formula	symmetry	theory	polycrystalline transverse sound velocity [km s⁻¹]	θD^el [K]
B2NP	#31	DFT-PBEsol	7.950	1272